Within PBEsol ΔSCF on r²SCAN+rVV10 geometries, an F atom (bonded to La of the surface; accepting 3 H bonds from O) of reacted XeF2 (split into Xe (with no bond to the surface) and 2 × F (on La)) on hydroxylated hexagonal La2O3(0001), with 10.0 OH per nm² (coverage 0.83 per nm²) (remark: its lab check passed, but had no case like this; one of several forms of this termination; the surface is metastable, as it has a lower form; other products may be lower; a little less sure, as it converged slowly) is found to have a F 1s core ionization energy (relative to the vacuum level of the surface with no adsorbate, calibrated using one experimental peak) of 686.71 eV.